Task: estimate the DFT-r2SCAN result for InGaAlN2P (C2).
Answer: average distance from Ga to its 4 nearest neighbors 2.070 Å and average distance from In to its 4 nearest neighbors 2.259 Å

Task: estimate the DFT-PBEsol result for In2Al5GaB2P10 (Cm).
Answer: average distance from Ga to its 4 nearest neighbors 2.342 Å and average distance from Al to its 4 nearest neighbors 2.345 Å

Task: estimate the DFT-r2SCAN result for In3GaBP2As3 (C2).
Answer: average distance from Ga to its 4 nearest neighbors 2.502 Å and average distance from B to its 4 nearest neighbors 2.149 Å

Q: What does r2SCAN+D3(BJ) give for In2Ga2SSe3 (Pm)?
A: The average distance from Ga to its 4 nearest neighbors is 2.470 Å.

Q: What does DFT-HSE06 give for MgScGaSe4 (P222)?
A: The average distance from Ga to its 4 nearest neighbors is 2.428 Å.

Task: estimate the DFT-HSE06 result for Al5Ga3Sb4As4 (Cm).
Answer: average distance from Ga to its 4 nearest neighbors 2.571 Å

Q: What does DFT-HSE06 give for In2Al3GaN6 (Pm)?
A: The average distance from Ga to its 4 nearest neighbors is 1.976 Å and the average distance from Al to its 4 nearest neighbors is 1.908 Å.

Task: estimate the HSE06+D3 result for In2Al5GaTe4S4 (Cm).
Answer: average distance from Ga to its 4 nearest neighbors 2.467 Å and average distance from Al to its 4 nearest neighbors 2.507 Å

Task: estimate the r2SCAN+D3(BJ) result for InAl3Ga2Se5S (Cm).
Answer: average distance from Ga to its 4 nearest neighbors 2.490 Å and average distance from Al to its 4 nearest neighbors 2.438 Å

Task: estimate the DFT-r2SCAN result for In5GaP4Sb2 (Cm).
Answer: average distance from Ga to its 4 nearest neighbors 2.490 Å and average distance from In to its 4 nearest neighbors 2.649 Å

Q: What does HSE06+D3 give for Au2AlGaS4 (I222)?
A: The average distance from Ga to its 4 nearest neighbors is 2.298 Å.

Task: estimate the DFT-r2SCAN result for Be2AlGaSi2N6 (P1).
Answer: average distance from Ga to its 4 nearest neighbors 1.928 Å

Q: What does DFT-r2SCAN give for InGaAl10Sb2As10 (Fmm2)?
A: The average distance from Ga to its 4 nearest neighbors is 2.535 Å.

Q: What does HSE06+D3 give for In3GaAl2Te6 (Cm)?
A: The average distance from Ga to its 4 nearest neighbors is 2.683 Å and the average distance from In to its 4 nearest neighbors is 2.799 Å.

Task: estimate the DFT-r2SCAN result for Cu2In3Ga3P4S4 (I222).
Answer: average distance from Ga to its 4 nearest neighbors 2.348 Å

Q: What does HSE06+D3 give for In2Ga4Te5Se (Cm)?
A: The average distance from Ga to its 4 nearest neighbors is 2.624 Å.

Task: estimate the r2SCAN+D3(BJ) result for AlGa3Ge4Se4 (Pm).
Answer: average distance from Ga to its 4 nearest neighbors 2.472 Å and average distance from Al to its 4 nearest neighbors 2.452 Å

Task: estimate the DFT-r2SCAN result for In3GaAl2N4P2 (C2).
Answer: average distance from Ga to its 4 nearest neighbors 2.157 Å and average distance from In to its 4 nearest neighbors 2.233 Å

Q: What does DFT-HSE06 give for MgGa2Se2Te2 (C2)?
A: The average distance from Ga to its 4 nearest neighbors is 2.528 Å.

Q: What does DFT-HSE06 give for InGaAl4P2Sb4 (Cm)?
A: The average distance from Ga to its 4 nearest neighbors is 2.558 Å and the average distance from In to its 4 nearest neighbors is 2.701 Å.

Task: estimate the DFT-PBEsol result for AlGa3O4 (C2).
Answer: average distance from Ga to its 4 nearest neighbors 2.037 Å and average distance from Al to its 4 nearest neighbors 1.894 Å

Task: estimate the DFT-HSE06 result for Hg2Al3GaSe4Te4 (C2).
Answer: average distance from Ga to its 4 nearest neighbors 2.534 Å and average distance from Al to its 4 nearest neighbors 2.515 Å

Task: estimate the rev-vdW-DF2 result for Mg4AlGa3Te4Se6 (Cm).
Answer: average distance from Ga to its 4 nearest neighbors 2.553 Å and average distance from Al to its 4 nearest neighbors 2.525 Å

Task: estimate the DFT-r2SCAN result for Rb2AlGaSe3S (P1).
Answer: average distance from Ga to its 4 nearest neighbors 2.385 Å

Q: What does DFT-r2SCAN give for In3AlGaSbAs4 (Cm)?
A: The average distance from Ga to its 4 nearest neighbors is 2.537 Å and the average distance from Al to its 4 nearest neighbors is 2.489 Å.

Task: estimate the DFT-r2SCAN result for Al5Ga3P2Sb6 (Pm).
Answer: average distance from Ga to its 4 nearest neighbors 2.587 Å and average distance from Al to its 4 nearest neighbors 2.608 Å

Q: What does DFT-r2SCAN give for In3AlGa2P6 (Cm)?
A: The average distance from Ga to its 4 nearest neighbors is 2.390 Å and the average distance from Al to its 4 nearest neighbors is 2.400 Å.

Q: What does DFT-r2SCAN give for In3GaAl4N6P2 (Cm)?
A: The average distance from Ga to its 4 nearest neighbors is 2.124 Å and the average distance from In to its 4 nearest neighbors is 2.245 Å.